DFT results

formula; system; functional; remark; Δ_rE for separately adsorbed species [eV]
Si3H8* → SiH3SiH2* + SiH3* on Co-precovered, Si-terminated CoSi2(111) (5.4 Co/nm²); in-plane cell area 1.12 nm²; optB88-vdW//rev-vdW-DF2; "not checked against measurements; a pose with a barely broken bond is lower; an adsorbed state may be short-lived; it may split as it lands"; -2.09